Calculations on a (11-21) slab of CdI2-type titanium(II) chloride (outermost layer Cl, subsurface Ti, from the bulk band edges) with hybrid DFT (HSE06) yield an EA of 2.43 eV.
With DFT (r2SCAN), we obtain for the (110) surface of skutterudite IrP3 in Im-3 (ending in 2 P over Ir2P2, from the bulk band edges) an EA of 4.29 eV.
Calculations on a (100) slab of rutile-type palladium difluoride (outermost layer F, subsurface Pd, from the bulk band edges) with hybrid DFT (HSE06) yield an EA of 4.97 eV.
With hybrid DFT (HSE06), we obtain for the (011) surface of Ba2TiO4 in P21/c (ending in O over O and Ba, from the bulk band edges) an EA of 0.02 eV.
Calculations on a (10-14) slab of calcium metastannate in R-3 (outermost layer O, subsurface 2 O, from the bulk band edges) with DFT (r2SCAN) yield an EA of 3.31 eV.
With hybrid DFT (HSE06), we obtain for a (100) slab of cobalt dihydroxide in C2/m (outermost layer OH, subsurface Co, from the bulk band edges) an EA of 0.31 eV.
With hybrid DFT (HSE06), we obtain for a (10-10) slab of CaAl12Si4O27 in P-3 (outermost layer O, subsurface AlO, O and O, from the bulk band edges) an EA of 1.46 eV.
Calculations on a (001) slab of Cu2In2SeS3 in C2 (outermost layer Cu, subsurface S, from the bulk band edges) with DFT (r2SCAN) yield an EA of 4.93 eV.
With hybrid DFT (HSE06), we obtain for the (100) surface of Al2(B3O7)(OH) in Pnma (ending in H (out of O3H) over O, 2 Al, 2 O, 3 O (out of O3H) and 2 O, from the bulk band edges) an EA of 0.92 eV.
Calculations on the (20-1) surface of Si2Te3S in Cm (ending in Te over S, from the bulk band edges) with r2SCAN+rVV10 yield an EA of 4.50 eV.
Calculations on the (001) surface of Ba3CaSb2O9 in C2/c (ending in half a plane of Ca over O, from the bulk band edges) with hybrid DFT (HSE06) yield an EA of -0.24 eV.
With r2SCAN+U, we obtain for the (001) surface of CeB2O4Cl in P-1 (ending in Cl over Ce, from the bulk band edges) an EA of 4.39 eV.
With DFT (r2SCAN), we obtain for a (101) slab of Ba2Gd(BO3)2Cl in P2_1/m (outermost layer Cl, subsurface 2 O, from the bulk band edges) an EA of 1.43 eV.
With r2SCAN+rVV10, we obtain for a (100) slab of mercury cadmium selenide (HgCd3Se4) in P-43m (outermost layer Hg (out of HgCd), subsurface 2 Se, from the bulk band edges) an EA of 5.13 eV.
Calculations on the (10-14) surface of Ca2SeS in R-3m (ending in Ca2SeS over Ca2SeS, from the bulk band edges) with DFT (r2SCAN) yield an EA of 2.36 eV.
With hybrid DFT (HSE06), we obtain for a (102) slab of YCuOTe in P4/nmm (outermost layer CuO, subsurface Te, from the bulk band edges) an EA of 2.44 eV.